Task: estimate the RPBE ΔSCF on r²SCAN+rVV10 geometries result for a surface Ru atom (bonded to 9 Ru, and to C and Ru of the adsorbate; 0.1 Å above the adsorbate-free surface's top heavy atom) beside intact adsorbed RuCp2 on bare Ru(0001) (coverage 0.99 per nm²) (remark: its lab check passed, but had no case like this; partly dissociated, with a bond stretched by over 18%).
Answer: Ru 3d5/2 BE (vs. EF, one-point calibration to experiment) 279.86 eV and Ru 3d5/2 chemical shift referenced to the substrate's own Ru 3d5/2 line -0.14 eV

Task: estimate the PBEsol ΔSCF on r²SCAN+rVV10 geometries result for a surface Ru atom (bonded to 6 Al and 4 Ru, and to 2 C of the adsorbate; 0.2 Å above the adsorbate-free surface's top heavy atom; one of 2 alike) beside intact adsorbed RuCp2 on bare RuAl(110) (coverage 1.00 per nm²) (remark: its lab check passed, but had no case like this; partly dissociated, with a bond stretched by over 18%; its calibration, in a metal, may not carry over; at best metastable, as a reacted form is lower).
Answer: Ru 3d5/2 BE (vs. EF, one-point calibration to experiment) 278.96 eV